| compound | system | theory | remark | isotropic ²⁷Al hyperfine coupling a [MHz] | axial ²⁷Al hyperfine coupling b (A∥ = a + 2b) [MHz] |
|---|---|---|---|---|---|
| w-aluminium nitride | point defect Ta_Al, charge 0, spin 1, about C3v symmetry, nucleus: Al with 4 N at 1.87 to 1.92 Å, 2.88 Å from the atom with the most spin, mean of 3 alike | hybrid DFT (HSE06) | the isotropic part lacks core polarization | 11.5 | -0.27 |